Calculated properties

r2SCAN+rVV10 gives the (110) surface of LaCrSb3 (space group Pbcm) a surface energy of 0.85 J/m2.
r2SCAN predicts that the (100) surface of Bi3Ru3O11 (space group Pn-3) has a surface energy of 0.87 J/m2.
r2SCAN+rVV10 predicts that the (110) surface of RbCdBr3 (space group Pnma) has a surface energy of 0.28 J/m2.
r2SCAN gives the Gd₇YGa₈O₂₄(13-1) surface (space group Cm, #8) a surface energy of 1.51 J/m2.